Calculated properties

[binary-encounter-Bethe (BEB) theory on Hartree-Fock orbitals with an ωB97M-V threshold] gaseous GeH2(CO), name: carbonyldihydridogermanium (remark: not checked against measurements): σ_max (total electron-impact ionization) = 7.08 Å², electron impact energy at maximum σ_ion = 65 eV
[r²SCAN+rVV10] otherwise clean Si(001)-2×1 under +1.5% in-plane strain, reaction SiH2Cl* → SiH2* + Cl* (decomposition of an adsorbed fragment; the group's Cl moves to a surface Si atom that is three or more bonds from its site, and its Si atom bonds to a surface Si atom that is two bonds from its site) at the two atoms of one dimer (Si-SiH2Cl and Si-Cl), A = 2.44 nm² per surface cell (remark: not checked against measurements; a bare dimer is flat rather than buckled in some state; on this stretched face a flat dimer may be lower; the path was followed in a higher electronic state): reaction energy (ΔE_rxn) = -0.79 eV